Calculated properties

scalar-relativistic r2SCAN gives an isolated pair of neutral N and Pb atoms (lowest electronic state found, spin-unrestricted) an expectation value of S² (0.2 Å apart) of 0.75, an expectation value of S² (0.25 Å apart) of 0.76, an expectation value of S² (0.3 Å apart) of 0.75, an expectation value of S² (0.35 Å apart) of 0.75, an expectation value of S² (0.4 Å apart) of 0.75 and an expectation value of S² (0.45 Å apart) of 0.76.

r2SCAN predicts that the V_Pt–O complex in platinum dialuminide (PtAl₂) (Fm-3m) (oxygen with 3 Al in its first coordination shell) (remark: not checked against measurements; a lower, broken-up form of the interstitial isn't counted) has a binding energy of interstitial O to the vacancy (positive if they attract, without zero-point energy) of 2.42 eV and a binding energy of interstitial O to the vacancy (positive if they attract, with zero-point energy) of 2.43 eV.

r2SCAN predicts that an O atom (bonded to 2 In and 2 Zn at 1.95 to 2.21 Å) in amorphous In-Zn oxide (In:Zn = 2:1) (defect-free, quenched sample 1) (remark: such values missed their lab check; a learned potential made the glass; the sign means little, as η is near 1) has a quadrupole coupling C_Q of ¹⁷O of 1.34 MHz and a field-gradient asymmetry η of 0.95.

scalar-relativistic r2SCAN predicts that the Cu + As system (two neutral atoms in free space) (for the lowest state found, signed by the polarity of the arsenic end) has a dipole moment (1.2 Å apart) of -0.16 D, a dipole moment (1.3 Å apart) of -0.68 D, a dipole moment (1.4 Å apart) of -1.11 D, a dipole moment (1.5 Å apart) of -1.45 D, a dipole moment (1.6 Å apart) of -1.72 D and a dipole moment (1.8 Å apart) of -2.09 D.

B2GP-PLYP-D3(BJ)//ωB97X-D3(BJ) gives dissociative ionization of gaseous CuCl(CO) into Cu(CO) + Cl⁺ + 2 e⁻ by electron impact (remark: not checked against measurements) a thermochemical threshold energy at 0 K of 18.00 eV.

r2SCAN gives an O atom (bonded to 4 In at 2.03 to 2.37 Å) in amorphous In-Ga oxide (In:Ga = 2:1) (defect-free, quenched sample 2) (remark: such values missed their lab check; a learned potential made the glass) a quadrupole coupling C_Q of ¹⁷O of 2.84 MHz and a field-gradient asymmetry η of 0.82.

r2SCAN predicts that Zn incorporated on the Be sublattice in wurtzite beryllium monoxide (defect charge of -2) has a distance from Zn to O (the 4th nearest O) of 2.41 Å and a stretching force constant between Zn and O (the 4th nearest O) of 2.4 eV/Å².

a collision-limit estimate on r2SCAN-D4//PBE0-D3(BJ) with Lindemann falloff gives the gas-phase reaction Al(C2H5)2Cp → Al(C2H5)Cp + C2H5 (remark: not checked against measurements) a log10 of an upper bound on the rate constant in s⁻¹ (300 °C, in 100 Pa of N2) of -4.5.